Calculated properties

Calculations on AlTaSeS3 in No. 12 with HSE06+D3(BJ) (remark: doubtful: it includes the strain energy of another functional's geometry) yield a ΔE_mix vs. P2/m AlTaS4 and P2/m AlTaSe4 of 0.612 meV per atom.